Calculated properties

- pyrochlore Ru2Sm2O7, nitrogen substitutional on oxygen (next to 4 Sm), 1 in every 28 substituted: GGA-PBEsol substitutional energy 4.3 eV